Ga2Mn2Se5 (P-3m1), freestanding sheet, 1 layer thick by r2SCAN meta-GGA (remark: not the ground state; doubtful: it includes the strain energy of another functional's geometry) -> formation enthalpy -0.8 eV atom⁻¹
Cs3K2RbS6 (Imm2) by optB88-vdW -> electron band mass 0.67 m_e
A-type gadolinium oxide by HSE06 hybrid DFT -> maximum local spin moment 6.916 Bohr magnetons
YLaGeSe(11-20) surface (R3m), 4.2 Å slab by HSE12s -> E_vac − E_CBM 2.9 eV
ZnAgPS4(100) surface (I-4), 8.5 Å slab by GGA-PBEsol -> IP 6.1 eV
Co2RhHf3(101) surface (P4/mmm), 11.9 Å slab by HSE06 hybrid DFT -> total magnetic moment per atom 0.3 μB/atom
Pb25Na2Se27 (I4mm), intermediate defect pair by GFN1-xTB (tight binding) -> pair interaction energy (negative = attractive) 1.096 eV
Mn3Rb2Se4 (Ibam), neutral native Rb interstitial (Rb_i), cell size N_atoms = 36 by r2SCAN meta-GGA (remark: not the ground state) -> net spin magnetization integrated over the cell 59 Bohr magnetons, maximum local spin moment 4.480 Bohr magnetons
SmTiGe (I4/mmm) by DFT-LDA -> density of electronic states g(E) within roughly 0.2 eV on either side of the Fermi level 4.477 states/eV per atom, spin polarisation in the vicinity of the Fermi level 78.54 %, maximum local spin moment 5.625 Bohr magnetons
Cu2Rh5Mn (I4/mmm), neutral missing Mn atom (VMn), 32-site supercell, all Δμ = 0 relative to the elemental phases by r2SCAN meta-GGA -> E_form 2.9 eV
W3Mo4 (C2/m), (110) surface, 12.9 Å film by r2SCAN meta-GGA -> surface energy 3.3 J m-2
Pt4BaSi4(001) surface (I4/m), 4.6 Å slab by optB88-vdW (remark: doubtful: it includes the strain energy of another functional's geometry) -> surface energy 1.1 J m-2
Zn3RuHf4(110) surface (P4/mmm), 4.6 Å slab by PET-OMAD-S (machine-learned potential) -> surface energy 1.8 J m-2
ScHfIr2 (Immm) by GGA-PBEsol -> Debye temperature derived from elastic moduli 292.7 K
gamma-gallium selenide, Ta incorporated on the Ga sublattice (TaGa) (site 2 of 2), 1-in-14 replacement by vdW-DF-C09 -> net spin magnetization integrated over the cell 2 Bohr magnetons, maximum local spin moment 1.409 Bohr magnetons
pyrite-type GeN2, Re incorporated on the Ge sublattice (ReGe), 1-in-8 replacement by vdW-DF-cx (remark: doubtful: the moment doesn't fit the electron count, so bands are partly filled on this k-mesh) -> net spin magnetization integrated over the cell 2.592 Bohr magnetons, maximum local spin moment 1.742 Bohr magnetons
InPt2Sc, slab cut parallel to the (110) plane, ~9 Å thick by r2SCAN meta-GGA (remark: doubtful) -> electron work function 4.1 eV
InLuI6 (C2), freestanding sheet, 2-layer by rev-vdW-DF2 -> IP 6.5 eV
YFeB (P4/nmm), (100) surface, 3.5 Å film by HSE06 hybrid DFT (remark: doubtful) -> electron work function 3.8 eV
BeLi2Ge (Imm2) by GGA-PBEsol -> average volume per atom 12 Å3/atom
Al2In3N2P3 (R3m) by PET-OMat-S (machine-learned potential) -> Voigt–Reuss–Hill shear modulus 33.49 GPa, E_Hill 88.58 GPa, elastic modulus C11 138.4 GPa, elastic modulus C12 54.25 GPa, elastic modulus C13 48.04 GPa, elastic modulus C33 172.9 GPa
ZnAg2CaF8 (C2/m), neutral missing Ag atom (VAg), cell size N_atoms = 24 by HSE06 hybrid DFT -> density of electronic states g(E) within roughly 0.4 eV on either side of the Fermi level 0.188 states/eV per atom
NiPt5GeSi2(010) surface (Amm2), 11.5 Å slab by BEEF-vdW -> density of electronic states g(E) within roughly 0.2 eV on either side of the Fermi level 0.269 states/eV per atom
AgPdLa2Ge2 (P-6m2), neutral N interstitial defect (N_i), cell size N_atoms = 24 by SCAN+rVV10 -> density of electronic states g(E) within roughly 0.4 eV on either side of the Fermi level 0.547 states/eV per atom
ordered PtSe1.8Te0.2 (Cm), freestanding sheet, 2-layer by r²SCAN+D3(BJ) (remark: doubtful) -> IP 5.3 eV
ordered In0.5Ga0.5S (P63mc), freestanding sheet, 2-layer by HSE06@PBE (remark: doubtful) -> E_vac − E_CBM 4.5 eV
Zr6CO2 (P-31m) by vdW-DF2 -> average volume per atom 17 Å3/atom
Pt2ZnGa2 (P-3m1), Ag substituting for Pt, 5.56% Ag by MS-PBEl -> density of electronic states g(E) within roughly 0.4 eV on either side of the Fermi level 0.308 states/eV per atom
RhCrHf2(110) surface (P4/mmm), 4.5 Å slab by MACE-MPA-0 (machine-learned potential) -> surface energy 1.7 J m-2
Al2Pd (Pnma), Ag incorporated on the Pd sublattice (AgPd), 1-in-8 replacement by DFT-LDA -> density of electronic states g(E) within roughly 0.4 eV on either side of the Fermi level 0.251 states/eV per atom
ZnCuPtY3Mg3 (P3), neutral Pt-on-Mg antisite defect (PtMg), cell size N_atoms = 27 by r2SCAN meta-GGA -> density of electronic states g(E) within roughly 0.4 eV on either side of the Fermi level 0.714 states/eV per atom
ZnAu2MgBa (C2) by r2SCAN meta-GGA -> density of electronic states g(E) within roughly 0.4 eV on either side of the Fermi level 0.443 states/eV per atom